Computed values

When an N atom (bonded to 2 C and Ta; one of 3 alike) of intact adsorbed Ta(NMe2)5 on dried amorphous SiO2, with strained, exposed Si and 1.4 free OH per nm² (coverage 0.69 per nm²) is calculated with PBEsol ΔSCF on r2SCAN+rVV10 geometries (remark: its lab check passed, but had no case like this; one small patch, and a learned potential made the glass; the surface is metastable, as it has a lower form; at best metastable, as a reacted form is lower), the core-level N 1s binding energy (from the vacuum level of the adsorbate-free surface, calibrated to one measured line) is 404.49 eV. When an added N atom (bonded to 1 Ga at 1.78 Å, 2 Al at 1.83 to 1.95 Å and 1 In at 2.34 Å; 0.2 Å into the amorphous Al2O3 from the interface) at an O vacancy with 2 N in place of 2 O beside it (charge 0; 0.6 Å into the amorphous InGaZnO4 from the interface) in a stack of amorphous Al2O3 on amorphous InGaZnO4 is calculated with r2SCAN ΔSCF on HSE06 geometries (remark: atoms' shifts narrowly missed their lab check; one small model of the interface; includes a wider rearrangement of the stack), the core-level N 1s binding energy (on a scale that puts the mean O 1s line of the amorphous Al2O3 at 531 eV, calibrated to one measured line of each element) is 396.42 eV. When an N atom (bonded to O and N) of intact adsorbed N2O on clean Al(111) (adsorption density 0.91 nm⁻²) is calculated with r2SCAN ΔSCF on r2SCAN+rVV10 geometries (remark: its lab check passed, but had no case like this; at best metastable, as a reacted form is lower), the core-level N 1s binding energy (from the Fermi level, calibrated to one measured line) is 398.71 eV. When an N atom (in C6H18N3Ti; bonded to 2 C and Ti, and to Ge of the surface) of the adsorbed product of the step Ti(NMe2)4 → Ti(NMe2)3* + NMe2* on bare Ge(100), with buckled dimers (p(2×2)) (coverage 0.78 per nm²) is calculated with PBEsol ΔSCF on r2SCAN+rVV10 geometries (remark: its lab check passed, but had no case like this; the product may have lower forms), the core-level N 1s binding energy (from the vacuum level of the adsorbate-free surface, calibrated to one measured line) is 403.94 eV. We ran HSE06 ΔSCF on r2SCAN+rVV10 geometries on an N atom (in a molecule with no bond to the surface; bonded to 2 H and N; accepting an H bond from O; one of 2 alike) of intact adsorbed N2H4 on Si(100)-(2×1), with one OH and one H on each dimer, and every OH on the same side of the row (coverage 0.85 per nm²) (remark: the surface is metastable, as it has a lower form) and found that its core-level N 1s binding energy (from the vacuum level of the adsorbate-free surface, calibrated to one measured line) is 405.65 eV. We ran RPBE ΔSCF on r2SCAN+rVV10 geometries on a surface N atom (bonded to 2 Ta, and to C of the adsorbate; 0.8 Å above the adsorbate-free surface's top heavy atom) beside reacted CF2 (split into C (on N and Ta) and 2 × F (on Ta)) on bare, distorted (100) surface of cubic TaN (adsorption density 0.65 nm⁻²) (remark: its lab check passed, but had no case like this; the thin slab distorts; the surface is metastable, as it has a lower form; the slab is probably too thin, so it may be 0.4 eV off; other products may be lower) and found that its core-level N 1s binding energy (from the Fermi level, calibrated to one measured line) is 397.32 eV and its core-level N 1s binding-energy shift (relative to the substrate's own line) is -1.13 eV. We ran PBEsol ΔSCF on r2SCAN+rVV10 geometries on an N atom (in C12H30N3Ti; bonded to 2 C and Ti; one of 3 alike) of the adsorbed product of the step O-H* + Ti(NEt2)4 → O-Ti(NEt2)3* + HNEt2 on hydroxylated (001) face of anatase-phase TiO$_2$ bearing 4.7 terminal OH groups per square nanometer (adsorption density 0.78 nm⁻²) (remark: its lab check passed, but had no case like this; the real surface's full reconstruction is left out; the product may have lower forms) and found that its core-level N 1s binding energy (from the vacuum level of the adsorbate-free surface, calibrated to one measured line) is 402.82 eV. We ran PBEsol ΔSCF on r2SCAN+rVV10 geometries on an N atom (bonded to C and W, and to Ir of the surface) of intact adsorbed W(NtBu)2(NMe2)2 on clean Ir(111) (adsorption density 0.63 nm⁻²) (remark: its lab check passed, but had no case like this) and found that its core-level N 1s binding energy (from the Fermi level, calibrated to one measured line) is 397.73 eV. When a surface N atom (bonded to 3 Si, and to Si of the adsorbate; 1.5 Å below the adsorbate-free surface's top heavy atom) beside the adsorbed product of the step SiCl3* → SiCl2* + Cl* (earlier: Si2Cl6 dissociates at its bond to SiCl3; SiCl3 = trichlorosilyl) on bare (0001) face of beta-Si$_3$N$_4$ (adsorption density 0.67 nm⁻²) is calculated with r2SCAN ΔSCF on r2SCAN+rVV10 geometries (remark: its lab check passed, but had no case like this; the surface is metastable, as it has a lower form; the product may have lower forms), the core-level N 1s binding energy (from the vacuum level of the adsorbate-free surface, calibrated to one measured line) is 403.82 eV, the core-level N 1s binding-energy shift (relative to the substrate's own line) is 1.18 eV, the initial-state part of the N 1s shift (relative to the substrate's own line) is 1.39 eV and the final-state (screening) part of the N 1s shift (relative to the substrate's own line) is -0.21 eV. When an N atom (in H3N2; bonded to H and N, and to Ga of the surface) of the adsorbed product of the step N2H4 → NHNH2* + H* (N2H4 dissociates at a bond to H) on pristine GaN (10-10) facet (adsorption density 1.01 nm⁻²) is calculated with HSE06 ΔSCF on r2SCAN+rVV10 geometries (remark: its lab check passed, but had no case like this; the product may have lower forms), the core-level N 1s binding energy (from the vacuum level of the adsorbate-free surface, calibrated to one measured line) is 403.73 eV and the core-level N 1s binding-energy shift (relative to the substrate's own line) is 1.94 eV. We ran r2SCAN ΔSCF on r2SCAN+rVV10 geometries on an N atom (bonded to 2 C and Zr) of intact adsorbed ZrCp(NMe2)3 on OH-terminated amorphous Al$_2$O$_3$ (7.2 OH nm⁻²) (adsorption density 0.45 nm⁻²) (remark: its lab check passed, but had no case like this; one small patch, and a learned potential made the glass; the surface is metastable, as it has a lower form; at best metastable, as a reacted form is lower; a bond of the surface opens) and found that its core-level N 1s binding energy (from the vacuum level of the adsorbate-free surface, calibrated to one measured line) is 403.47 eV. We ran RPBE ΔSCF on r2SCAN+rVV10 geometries on a surface N atom (bonded to 5 Ti, and to Si of the adsorbate; 0.1 Å above the adsorbate-free surface's top heavy atom) beside intact adsorbed SiH3Cl on bare TiN(100) (coverage 0.86 per nm²) (remark: its lab check passed, but had no case like this; at best metastable, as a reacted form is lower) and found that its core-level N 1s binding energy (from the Fermi level, calibrated to one measured line) is 397.24 eV and its core-level N 1s binding-energy shift (relative to the substrate's own line) is 0.02 eV. We ran PBEsol ΔSCF on r2SCAN+rVV10 geometries on an N atom (in H7NSi3; bonded to 3 Si) of reacted trisilylamine (split into H8NSi3 (on Hf and O) and H (on Hf)) on clean m-HfO$_2$(001) (adsorption density 0.95 nm⁻²) (remark: its lab check passed, but had no case like this; the surface is metastable, as it has a lower form; other products may be lower) and found that its core-level N 1s binding energy (from the vacuum level of the adsorbate-free surface, calibrated to one measured line) is 403.20 eV. We ran PBEsol ΔSCF on r2SCAN+rVV10 geometries on an N atom (bonded to 2 H and N, and to Zr of the surface; donating an H bond to O) of intact adsorbed N2H4 on clean m-ZrO$_2$(-111) (adsorption density 0.75 nm⁻²) (remark: its lab check passed, but had no case like this) and found that its core-level N 1s binding energy (from the vacuum level of the adsorbate-free surface, calibrated to one measured line) is 406.25 eV. When an added N atom (bonded to 1 Zn at 1.93 Å, 1 Ga at 1.94 Å and 2 Al at 1.95 to 2.03 Å; 1.2 Å into the amorphous Al2O3 from the interface) at an O vacancy with 2 N in place of 2 O beside it (charge 0; 1.3 Å into the amorphous Al2O3 from the interface) in a stack of amorphous Al$_2$O$_3$/amorphous InGaZn$_4$O$_7$ heterostructure is calculated with PBEsol ΔSCF on HSE06 geometries (remark: atoms' shifts narrowly missed their lab check; one small model of the interface; includes a wider rearrangement of the stack; atoms move off their sites), the core-level N 1s binding energy (on a scale that puts the mean O 1s line of the amorphous Al2O3 at 531 eV, calibrated to one measured line of each element) is 396.69 eV. When an N atom (in N2, which has no bond to the surface; bonded to N; accepting an H bond from O; one of 2 alike) of reacted N2O (split into N2 (with no bond to the surface) and O (on Si)) on Si0.5Ge0.5(100), with OH on each dimer's Si and H on its Ge, on alternate sides of the row (coverage 0.82 per nm²) is calculated with PBEsol ΔSCF on r2SCAN+rVV10 geometries (remark: one random arrangement of the alloy; other products may be lower; less sure, as electrons probably drifted into a level that the hole pulls down; a charge-transfer final state, so the main line may lie higher), the core-level N 1s binding energy (from the vacuum level of the adsorbate-free surface, calibrated to one measured line) is 405.67 eV.